Simulation summary

According to rVV10, Tl2Ga2Se3Te (No. 160) has a volume of 31 Å³ per atom.

According to rVV10, TiSn2SSe5 (No. 156) has a volume of 25 Å³ per atom.